Computed values

When HfCoGe (#62) (under biaxial strain of -1.2% in the (001) plane) is calculated with DFT-r2SCAN (remark: doubtful: the average over energy may be far from the value at the Fermi level itself, and can even change the other way), the average DOS within approximately ±0.4 eV of the Fermi level is 0.655 states/eV per atom.
When Ni5In2 (Cccm) is calculated with DFT (LDA), the average DOS within approximately ±0.4 eV of the Fermi level is 1.015 states/eV per atom.
We ran MS-PBEl on Ge9Si2C (#156) and found that its average DOS within approximately ±0.4 eV of the Fermi level is 0.082 states/eV per atom.
We ran mBEEF on Mg12Ag2AlGa (#65) (biaxially strained by +1% in the (001) plane, cell otherwise fixed) and found that its average DOS within approximately ±0.4 eV of the Fermi level is 0.374 states/eV per atom.
We ran vdW-DF2 on Au7Cu2In2 (#71) (under biaxial strain of +1.5% in the (001) plane) and found that its average DOS within approximately ±0.4 eV of the Fermi level is 0.307 states/eV per atom.
When Ba3Sr3Zn2CdGa3 (Imm2) (on the lattice of Ba3Sr3Zn2CdSn3) is calculated with DFT-PBEsol, the average DOS within approximately ±0.4 eV of the Fermi level is 0.749 states/eV per atom.
When W2CoRh (#1) (P1 chemical order, 50% hetero-pairs) is calculated with vdW-DF3-opt1, the average DOS within approximately ±0.4 eV of the Fermi level is 0.834 states/eV per atom.
When Ba3Sc2HfO9 (#164) (under biaxial strain of -0.5% in the (0001) plane) is calculated with MVS, the average DOS within approximately ±0.4 eV of the Fermi level is 0.792 states/eV per atom.
When ReWS3Se (#156) is calculated with r2SCAN-L, the average DOS within approximately ±0.4 eV of the Fermi level is 0.343 states/eV per atom, the spin polarization P close to the Fermi level is 46.74 % and the max. atomic spin moment ms is 0.769 Bohr magnetons.
When Hf3Zr5C4S2O2 (#6) is calculated with DFT-r2SCAN, the average DOS within approximately ±0.4 eV of the Fermi level is 0.266 states/eV per atom.
We ran rev-vdW-DF2 on TaMo3S7Te (P3m1) and found that its average DOS within approximately ±0.4 eV of the Fermi level is 0.259 states/eV per atom.
We ran DFT-r2SCAN on Sc3MoN4 (P2/c) and found that its average DOS within approximately ±0.4 eV of the Fermi level is 0.186 states/eV per atom.